Computed values

Formula; Symmetry; System; measured; Theory; Remark; Result
ordered YInSe₂.₅S₀.₅; Cm, No. 8; uniaxial strain ε = -1.5% along [001]; -; r2SCAN+D3(BJ); -; lowest zone-center optical phonon frequency (negative if imaginary) 28.52 cm⁻¹
BaMgPd₂Zn₂; P3̄m1, No. 164; +1% biaxial strain in (112̄0), no Poisson relaxation; -; HSE06; without LO-TO splitting; highest-frequency Γ mode without LO–TO splitting 228 cm⁻¹
Al₂STeSe; Cc, No. 9; -; -; r2SCAN0; doubtful: it includes the strain energy of another functional's geometry; ΔH_mix relative to Al₂SSe₂ (Imm2) and Al₂STe₂ (Imm2) 10.95 meV per atom
W₂Cr₃Fe; Amm2, No. 38; keeping the W₂Cr₃Mo lattice; -; MACE-MPA-0 (machine-learned potential); -; lowest zone-center optical phonon frequency (negative if imaginary) 94.57 cm⁻¹
LaCuAuAg; R3m, No. 160; -; -; GGA-PBEsol; -; "elastic constant C13 63.45 GPa; elastic constant C33 99.15 GPa; elastic constant C44 30.16 GPa; polarization-averaged intraband plasma energy 4.329 eV; in-plane Drude plasma frequency 4.819 eV; ħω_p,c 3.125 eV"
AgLa2Y; P4/mmm; -; -; HSE06; -; "elastic constant C33 51.60 GPa; elastic constant C44 24.47 GPa; ν (Hill average) 0.316; aggregate compressional wave velocity VP 2.935 km/s; transverse elastic wave velocity in the polycrystal 1.522 km/s; Debye temperature derived from elastic moduli 160.2 K"
CsMgRhCl₆; P312, No. 149; -; -; r²SCAN; doubtful; electron effective mass m* 5.03 m₀
BaTe; Pm-3m; at 1.5 GPa; BaTe (Fm-3m) at ambient pressure: density = 5.13 g/cm³ (298 K); r²SCAN; -; "lattice parameter along the a axis 4.185 angstrom; density 6.000 g/cm^3; nearest-neighbor distance averaged over all atoms 3.625 angstrom; shortest Te–neighbor distance in the first coordination shell 3.625 angstrom; longest Te bond length in the first coordination shell 3.625 angstrom; relative change in volume ΔV/V0 -3.925 %"
Cu₂ZnZrSe₄; I4̄2m, No. 121; +4.5% [001]/[100] shear strain; -; LDA; -; theoretical direct band gap 0.818 eV
Au2In3Ag; R3m; -; -; PET-OMAD-S (machine-learned potential); -; "elastic constant C44 5.08 GPa; ν (Hill average) 0.448; aggregate compressional wave velocity VP 2.838 km/s; transverse elastic wave velocity in the polycrystal 0.872 km/s; Debye temperature derived from elastic moduli 104.9 K"
BeZnSn₂As₄; I4̄2m, No. 121; -; -; ωB97X; doubtful: the k-points may have missed a band edge, or a crossing of bands; theoretical energy band gap 4.87 eV
ordered Bi₂AsTe₀.₅Se₁.₅; Cm, No. 8; -; -; BEEF-vdW; -; E_form -0.20 eV atom⁻¹
HfSn3S5Se3; R3m; -; -; GGA-PBEsol; -; bulk modulus K 38 GPa
ordered MnGe₀.₅Si₀.₅As₂; I4̄, No. 82; -; -; r²SCAN; not the ground state; volume per atom 23.3 Å^3/atom
BaZn2SiSn; I4mm; -; -; r2SCAN+SOC; -; E_form -0.37 eV atom⁻¹
ordered CdS₀.₅Se₀.₂₅Te₀.₂₅; I4̄2m, No. 121; -; -; GGA-PBEsol; -; "elastic constant C13 46.76 GPa; elastic constant C33 64.40 GPa; elastic constant C44 21.87 GPa; ν (Hill average) 0.365; aggregate compressional wave velocity VP 3.700 km/s; transverse elastic wave velocity in the polycrystal 1.704 km/s"